Relaxed structures from a DFT study of interstitial Ar at the 30° Shockley partial in Si (Fd-3m)

They can include metastable forms and reference structures, such as a clean host or a free molecule. Learned potentials proposed many of the starting structures, and made any amorphous part.

The defect in the perfect supercell (ArSi576, charge +2), relaxed in r2SCAN:
577
Lattice="20.0042 -18.8602 0 20.0042 18.8602 0 0 0 15.3993" pbc="T T T"
Si 20.005 -16.487 0.002
Si 22.231 -15.712 0.001
Si 22.228 -13.352 0.001
Si 15.563 -13.297 0.006
Si 24.452 -12.575 0
Si 17.795 -12.54 0.003
Si 11.109 -10.185 0
Si 17.788 -10.187 0
Si 24.45 -10.217 0
Si 13.335 -9.41 -0.001
Si 20.014 -9.415 -0.001
Si 26.673 -9.439 0
Si 20.011 -7.061 -0.001
Si 26.671 -7.08 0
Si 15.561 -6.278 -0.001
Si 22.236 -6.283 -0.001
Si 28.896 -6.303 0.002
Si 8.884 -3.925 -0.001
Si 15.561 -3.924 -0.001
Si 28.902 -3.938 0
Si 31.137 -3.166 0.021
Si 4.439 -3.146 -0.001
Si 11.109 -3.143 -0.002
Si 17.786 -3.145 -0.001
Si 24.46 -3.143 0
Si 4.434 -0.789 -0.001
Si 11.108 -0.789 -0.001
Si 17.785 -0.79 -0.002
Si 24.454 -0.787 0
Si 37.755 -0.761 0.012
Si 13.334 -0.009 -0.001
Si 20.01 -0.009 -0.001
Si 26.675 0.004 0.004
Si 13.334 2.345 -0.001
Si 6.66 2.351 -0.002
Si 33.338 2.469 0.003
Si 8.885 3.129 -0.001
Si 28.892 3.158 0
Si 35.584 3.214 0.015
Si 8.882 5.483 -0.001
Si 15.561 5.476 -0.001
Si 17.788 6.249 0
Si 11.108 6.256 0
Si 31.107 6.324 0.004
Si 11.102 8.609 0.002
Si 17.795 8.6 0.005
Si 13.333 9.367 0.004
Si 13.321 11.718 0.016
Si 20.007 11.769 0
Si 15.572 12.441 0.017
Si 22.222 14.924 0.002
Si 35.614 -4.051 0.106
Si 33.279 0.089 0.116
Si 18.899 -15.699 1.927
Si 25.559 -13.363 1.925
Si 18.897 -13.342 1.926
Si 21.12 -12.565 1.925
Si 14.447 -12.538 1.933
Si 14.448 -10.186 1.927
Si 21.119 -10.208 1.924
Si 27.781 -10.228 1.925
Si 9.996 -9.412 1.925
Si 16.674 -9.412 1.926
Si 23.342 -9.429 1.925
Si 9.998 -7.058 1.924
Si 16.673 -7.059 1.924
Si 23.341 -7.073 1.924
Si 30.002 -7.093 1.927
Si 12.222 -6.277 1.923
Si 18.898 -6.281 1.924
Si 25.564 -6.291 1.926
Si 32.225 -6.315 1.932
Si 32.22 -3.957 1.948
Si 5.549 -3.93 1.924
Si 12.222 -3.923 1.924
Si 18.899 -3.927 1.924
Si 25.567 -3.934 1.924
Si 34.427 -3.157 1.942
Si 7.771 -3.14 1.922
Si 14.447 -3.144 1.924
Si 21.124 -3.147 1.923
Si 27.791 -3.149 1.929
Si 1.099 -0.783 1.926
Si 7.77 -0.786 1.923
Si 14.447 -0.79 1.924
Si 21.123 -0.793 1.923
Si 27.785 -0.791 1.926
Si 3.325 0.002 1.923
Si 9.995 -0.006 1.923
Si 16.673 -0.01 1.924
Si 23.344 -0.003 1.925
Si 30.008 -0.005 1.93
Si 36.683 0.025 1.948
Si 9.997 2.349 1.924
Si 16.673 2.344 1.923
Si 3.333 2.359 1.926
Si 23.343 2.353 1.923
Si 30.008 2.36 1.917
Si 36.68 2.383 1.932
Si 5.555 3.141 1.924
Si 12.222 3.126 1.924
Si 18.898 3.123 1.924
Si 25.564 3.144 1.924
Si 32.212 3.197 1.949
Si 12.222 5.48 1.926
Si 18.9 5.477 1.926
Si 25.562 5.501 1.922
Si 32.226 5.548 1.927
Si 7.778 6.276 1.924
Si 14.448 6.254 1.926
Si 21.118 6.275 1.923
Si 27.781 6.294 1.924
Si 14.449 8.607 1.932
Si 21.119 8.632 1.924
Si 27.782 8.651 1.923
Si 10 9.41 1.926
Si 16.678 9.371 1.931
Si 23.338 9.426 1.922
Si 23.336 11.783 1.923
Si 18.892 12.568 1.917
Si 25.556 12.574 1.922
Si 18.882 14.935 1.922
Si 21.108 15.718 1.922
Si 34.479 -0.784 1.95
Si 16.694 11.719 1.957
Si 22.227 -15.713 3.85
Si 22.227 -13.356 3.85
Si 15.56 -13.339 3.85
Si 17.784 -12.56 3.85
Si 24.451 -12.575 3.849
Si 11.11 -10.194 3.848
Si 17.784 -10.203 3.849
Si 24.45 -10.218 3.849
Si 20.008 -9.424 3.849
Si 26.673 -9.437 3.849
Si 13.335 -7.057 3.849
Si 20.008 -7.068 3.849
Si 26.673 -7.08 3.85
Si 8.882 -6.272 3.844
Si 15.56 -6.279 3.849
Si 22.232 -6.288 3.849
Si 8.882 -3.919 3.847
Si 15.561 -3.925 3.849
Si 22.235 -3.932 3.849
Si 4.436 -3.143 3.848
Si 11.107 -3.14 3.848
Si 17.787 -3.146 3.849
Si 4.435 -0.786 3.849
Si 11.107 -0.787 3.848
Si 17.787 -0.793 3.848
Si 24.457 -0.79 3.85
Si 6.659 -0.001 3.848
Si 13.333 -0.008 3.848
Si 20.013 -0.015 3.848
Si 13.335 2.346 3.849
Si 20.013 2.338 3.844
Si 6.663 2.354 3.849
Si 26.677 2.356 3.846
Si 33.347 2.366 3.843
Si 8.887 3.135 3.849
Si 15.561 3.124 3.849
Si 22.231 3.135 3.847
Si 28.898 3.146 3.847
Si 8.888 5.491 3.849
Si 15.562 5.478 3.85
Si 22.232 5.492 3.846
Si 28.895 5.506 3.846
Si 11.112 6.27 3.849
Si 17.787 6.256 3.85
Si 24.45 6.285 3.846
Si 11.112 8.627 3.85
Si 24.45 8.642 3.846
Si 13.336 9.406 3.85
Si 20.005 9.421 3.845
Si 26.669 9.434 3.846
Si 20.003 11.782 3.847
Si 26.668 11.792 3.846
Si 15.555 12.557 3.845
Si 22.223 12.572 3.846
Si 22.217 14.93 3.849
Si 20.003 -18.853 3.856
Si 20.004 -16.495 3.852
Si 13.333 -9.411 3.85
Si 28.895 -6.298 3.852
Si 28.895 -3.94 3.856
Si 35.564 -3.938 3.864
Si 31.114 -3.151 3.866
Si 24.458 -3.146 3.85
Si 31.121 -0.793 3.855
Si 37.788 -0.783 3.867
Si 26.678 -0.002 3.853
Si 33.339 0 3.869
Si 35.564 3.163 3.854
Si 31.111 6.309 3.854
Si 17.792 8.612 3.856
Si 13.337 11.764 3.853
Si 17.776 15.719 3.853
Si 18.894 -15.707 5.775
Si 25.559 -13.362 5.773
Si 18.894 -13.349 5.773
Si 14.446 -12.555 5.771
Si 21.118 -12.568 5.774
Si 14.448 -10.198 5.771
Si 21.118 -10.211 5.773
Si 27.783 -10.225 5.773
Si 9.99 -9.401 5.762
Si 16.672 -9.419 5.772
Si 23.341 -9.431 5.773
Si 16.673 -7.063 5.773
Si 23.342 -7.074 5.774
Si 30.006 -7.087 5.775
Si 9.994 -7.05 5.767
Si 12.22 -6.273 5.771
Si 18.898 -6.284 5.773
Si 25.565 -6.291 5.775
Si 32.228 -6.303 5.775
Si 5.545 -3.928 5.774
Si 12.221 -3.921 5.772
Si 18.9 -3.929 5.774
Si 25.566 -3.934 5.777
Si 32.232 -3.944 5.784
Si 7.768 -3.14 5.773
Si 14.447 -3.143 5.772
Si 21.126 -3.148 5.775
Si 27.787 -3.148 5.78
Si 34.448 -3.149 5.793
Si 1.106 -0.785 5.78
Si 7.768 -0.785 5.775
Si 14.447 -0.79 5.772
Si 21.125 -0.794 5.774
Si 27.79 -0.79 5.778
Si 34.456 -0.788 5.798
Si 3.328 0.001 5.777
Si 9.994 -0.004 5.774
Si 16.673 -0.012 5.772
Si 23.348 -0.005 5.775
Si 30.011 0.001 5.78
Si 36.671 0.01 5.787
Si 16.675 2.34 5.771
Si 3.33 2.358 5.775
Si 9.998 2.351 5.773
Si 23.344 2.352 5.771
Si 30.009 2.359 5.772
Si 36.676 2.369 5.776
Si 5.553 3.141 5.774
Si 12.223 3.13 5.772
Si 18.902 3.114 5.767
Si 25.563 3.143 5.77
Si 32.228 3.152 5.765
Si 12.224 5.486 5.772
Si 18.907 5.464 5.762
Si 25.561 5.5 5.77
Si 32.231 5.516 5.769
Si 7.778 6.279 5.773
Si 14.448 6.264 5.771
Si 21.119 6.277 5.769
Si 27.78 6.291 5.769
Si 14.45 8.621 5.771
Si 21.121 8.636 5.768
Si 27.781 8.651 5.769
Si 10.002 9.416 5.773
Si 16.671 9.408 5.769
Si 23.339 9.427 5.77
Si 16.673 11.772 5.766
Si 23.337 11.785 5.77
Si 18.891 12.567 5.772
Si 25.556 12.576 5.771
Si 18.888 14.926 5.778
Si 21.108 15.717 5.776
Si 19.998 -18.854 7.705
Si 20.003 -16.496 7.699
Si 22.226 -15.713 7.699
Si 22.227 -13.356 7.697
Si 15.56 -13.336 7.694
Si 17.784 -12.559 7.696
Si 24.45 -12.575 7.697
Si 11.104 -10.173 7.68
Si 17.785 -10.202 7.696
Si 24.45 -10.218 7.697
Si 13.333 -9.406 7.69
Si 20.009 -9.423 7.697
Si 26.673 -9.437 7.697
Si 13.335 -7.053 7.694
Si 20.009 -7.067 7.698
Si 26.674 -7.079 7.699
Si 8.884 -6.277 7.695
Si 15.56 -6.276 7.695
Si 22.233 -6.286 7.699
Si 28.897 -6.297 7.699
Si 8.883 -3.923 7.697
Si 15.561 -3.923 7.696
Si 22.237 -3.931 7.701
Si 28.899 -3.939 7.704
Si 35.565 -3.939 7.722
Si 4.433 -3.144 7.702
Si 11.107 -3.142 7.697
Si 17.787 -3.145 7.697
Si 24.462 -3.145 7.704
Si 31.119 -3.15 7.704
Si 4.431 -0.788 7.704
Si 11.108 -0.788 7.697
Si 17.786 -0.791 7.697
Si 24.461 -0.789 7.702
Si 31.123 -0.791 7.708
Si 37.783 -0.784 7.707
Si 6.657 -0.002 7.701
Si 13.333 -0.01 7.696
Si 20.011 -0.011 7.697
Si 26.684 0.001 7.703
Si 33.339 0.002 7.728
Si 13.335 2.343 7.695
Si 20.012 2.343 7.696
Si 6.663 2.354 7.698
Si 26.673 2.359 7.695
Si 33.344 2.372 7.69
Si 8.887 3.134 7.697
Si 15.56 3.12 7.694
Si 22.232 3.137 7.695
Si 28.891 3.15 7.692
Si 35.562 3.166 7.695
Si 8.887 5.49 7.697
Si 15.563 5.473 7.69
Si 22.231 5.493 7.694
Si 28.893 5.512 7.693
Si 17.793 6.236 7.68
Si 11.111 6.269 7.696
Si 24.45 6.285 7.695
Si 31.099 6.34 7.665
Si 11.112 8.626 7.696
Si 17.803 8.582 7.664
Si 24.45 8.642 7.695
Si 13.336 9.403 7.694
Si 20.007 9.415 7.693
Si 26.669 9.434 7.694
Si 13.338 11.76 7.693
Si 20.01 11.777 7.691
Si 26.668 11.791 7.695
Si 15.557 12.551 7.691
Si 22.227 12.569 7.695
Si 22.214 14.927 7.703
Si 17.776 15.717 7.706
Si 32.185 3.264 9.536
Si 16.721 11.654 9.532
Si 18.896 -15.699 9.622
Si 25.558 -13.365 9.621
Si 18.897 -13.341 9.621
Si 21.121 -12.564 9.621
Si 14.446 -12.528 9.607
Si 14.449 -10.178 9.615
Si 21.12 -10.207 9.622
Si 27.78 -10.228 9.621
Si 9.996 -9.412 9.616
Si 16.675 -9.407 9.618
Si 23.343 -9.428 9.622
Si 9.997 -7.058 9.62
Si 16.674 -7.054 9.62
Si 23.343 -7.071 9.623
Si 30.004 -7.094 9.622
Si 12.222 -6.277 9.62
Si 18.9 -6.278 9.622
Si 25.566 -6.288 9.623
Si 32.228 -6.32 9.618
Si 32.233 -3.96 9.62
Si 5.549 -3.931 9.623
Si 12.222 -3.923 9.621
Si 18.9 -3.925 9.623
Si 25.576 -3.93 9.63
Si 7.771 -3.143 9.623
Si 14.447 -3.144 9.622
Si 21.125 -3.145 9.624
Si 27.803 -3.143 9.632
Si 1.089 -0.789 9.634
Si 7.77 -0.788 9.624
Si 14.447 -0.79 9.622
Si 21.123 -0.79 9.623
Si 27.797 -0.784 9.633
Si 3.318 -0.002 9.631
Si 9.995 -0.008 9.623
Si 16.672 -0.01 9.622
Si 23.345 -0.002 9.623
Si 30.024 0.006 9.634
Si 36.67 0.026 9.627
Si 9.996 2.346 9.622
Si 16.674 2.344 9.62
Si 3.331 2.356 9.622
Si 23.343 2.355 9.622
Si 30.005 2.374 9.62
Si 36.676 2.386 9.62
Si 5.554 3.139 9.623
Si 12.221 3.122 9.62
Si 18.898 3.124 9.62
Si 25.563 3.146 9.621
Si 12.22 5.475 9.618
Si 18.901 5.477 9.616
Si 25.562 5.503 9.62
Si 32.211 5.598 9.586
Si 14.447 6.246 9.615
Si 7.777 6.275 9.622
Si 21.119 6.274 9.619
Si 27.781 6.296 9.617
Si 14.45 8.596 9.607
Si 21.12 8.631 9.617
Si 27.782 8.653 9.619
Si 16.692 9.323 9.583
Si 9.999 9.408 9.62
Si 23.338 9.425 9.62
Si 23.337 11.782 9.62
Si 18.897 12.553 9.619
Si 25.557 12.573 9.622
Si 18.873 14.923 9.634
Si 21.1 15.712 9.632
Si 34.445 -3.177 9.669
Si 34.458 -0.764 9.676
Si 15.628 14.6 11.448
Si 20.002 -16.496 11.544
Si 22.229 -15.716 11.546
Si 22.227 -13.355 11.546
Si 15.569 -13.282 11.535
Si 24.451 -12.575 11.546
Si 17.799 -12.529 11.541
Si 11.109 -10.185 11.543
Si 17.791 -10.179 11.544
Si 24.451 -10.216 11.546
Si 13.335 -9.409 11.544
Si 20.017 -9.411 11.546
Si 26.675 -9.436 11.546
Si 13.335 -7.056 11.546
Si 20.013 -7.058 11.547
Si 26.675 -7.075 11.547
Si 8.885 -6.279 11.546
Si 15.561 -6.277 11.547
Si 22.237 -6.281 11.548
Si 28.901 -6.293 11.544
Si 8.884 -3.925 11.547
Si 15.56 -3.924 11.547
Si 22.237 -3.926 11.549
Si 4.438 -3.147 11.548
Si 11.109 -3.143 11.547
Si 17.786 -3.144 11.548
Si 11.108 -0.789 11.547
Si 17.786 -0.79 11.547
Si 24.455 -0.785 11.549
Si 6.658 -0.006 11.549
Si 13.334 -0.01 11.547
Si 20.01 -0.009 11.547
Si 26.676 0.005 11.549
Si 33.267 0.297 11.467
Si 6.659 2.348 11.548
Si 13.335 2.344 11.546
Si 20.01 2.346 11.546
Si 26.674 2.363 11.547
Si 33.3 2.608 11.467
Si 8.883 3.126 11.547
Si 15.56 3.122 11.546
Si 22.231 3.137 11.546
Si 28.892 3.161 11.543
Si 35.577 3.234 11.525
Si 8.879 5.479 11.546
Si 15.561 5.476 11.544
Si 22.23 5.494 11.546
Si 28.892 5.518 11.544
Si 11.105 6.247 11.544
Si 17.788 6.249 11.544
Si 24.45 6.285 11.546
Si 31.107 6.323 11.537
Si 11.097 8.597 11.541
Si 17.794 8.601 11.537
Si 24.45 8.642 11.545
Si 13.326 9.35 11.537
Si 20.008 9.408 11.544
Si 26.67 9.433 11.545
Si 13.324 11.695 11.524
Si 20.008 11.766 11.542
Si 26.669 11.79 11.546
Si 15.605 12.296 11.463
Si 22.226 12.565 11.547
Si 22.222 14.922 11.548
Si 28.923 -3.924 11.562
Si 24.46 -3.141 11.55
Si 31.168 -3.147 11.552
Si 4.434 -0.791 11.55
Si 31.143 -0.757 11.584
Si 37.729 -0.776 11.567
Si 39.977 -0.006 11.565
Si 17.748 15.682 11.582
Ar 34.608 -1.958 12.863
Si 18.972 -15.615 13.47
Si 25.549 -13.374 13.472
Si 18.927 -13.277 13.471
Si 14.449 -12.535 13.471
Si 21.148 -12.532 13.473
Si 27.76 -10.252 13.472
Si 14.449 -10.183 13.472
Si 21.134 -10.183 13.472
Si 9.996 -9.412 13.471
Si 16.676 -9.41 13.472
Si 23.355 -9.415 13.473
Si 29.946 -7.158 13.47
Si 9.998 -7.058 13.472
Si 16.674 -7.056 13.473
Si 23.349 -7.062 13.473
Si 32.179 -6.455 13.47
Si 12.222 -6.277 13.472
Si 18.899 -6.279 13.473
Si 25.572 -6.283 13.473
Si 34.458 -4.262 13.524
Si 32.137 -4.108 13.496
Si 5.55 -3.932 13.473
Si 12.222 -3.923 13.472
Si 18.899 -3.925 13.473
Si 25.573 -3.927 13.474
Si 7.772 -3.144 13.473
Si 14.447 -3.144 13.473
Si 21.124 -3.144 13.474
Si 27.797 -3.14 13.477
Si 1.097 -0.792 13.477
Si 7.771 -0.789 13.473
Si 14.447 -0.79 13.473
Si 21.122 -0.79 13.473
Si 27.779 -0.783 13.477
Si 3.322 -0.004 13.474
Si 9.996 -0.008 13.473
Si 16.672 -0.01 13.473
Si 23.344 -0.001 13.474
Si 29.993 0.025 13.475
Si 36.767 0.236 13.504
Si 34.419 0.336 13.544
Si 9.996 2.347 13.473
Si 16.673 2.344 13.472
Si 3.325 2.352 13.473
Si 23.342 2.355 13.472
Si 30 2.383 13.471
Si 36.748 2.563 13.47
Si 5.548 3.132 13.473
Si 12.222 3.124 13.472
Si 18.898 3.124 13.472
Si 25.562 3.146 13.472
Si 32.204 3.221 13.461
Si 12.22 5.477 13.472
Si 18.9 5.477 13.471
Si 25.562 5.503 13.471
Si 32.221 5.568 13.474
Si 7.767 6.257 13.472
Si 14.447 6.25 13.472
Si 21.118 6.274 13.471
Si 27.781 6.296 13.471
Si 14.447 8.603 13.471
Si 21.119 8.631 13.471
Si 27.782 8.653 13.471
Si 9.979 9.359 13.471
Si 16.682 9.354 13.475
Si 23.338 9.424 13.471
Si 16.697 11.7 13.466
Si 23.337 11.781 13.472
Si 18.899 12.543 13.47
Si 25.557 12.572 13.472
Si 18.902 14.902 13.472
Si 21.116 15.711 13.475
Si 13.336 -7.056 15.398
Si 8.885 -6.28 15.397
Si 22.236 -3.929 15.398
Si 31.097 -0.79 15.383
Si 6.658 -0.004 15.397
Si 39.996 0.007 15.397
Si 20.01 2.346 15.397
Si 26.673 2.361 15.397
Si 15.559 3.123 15.398
Si 22.231 3.137 15.397
Si 22.23 5.494 15.397
Si 28.893 5.516 15.397
Si 24.45 6.285 15.397
Si 24.45 8.642 15.397
Si 20.007 9.411 15.398
Si 26.67 9.433 15.397
Si 26.669 11.79 15.397
Si 22.225 12.566 15.397
Si 17.785 15.718 15.373
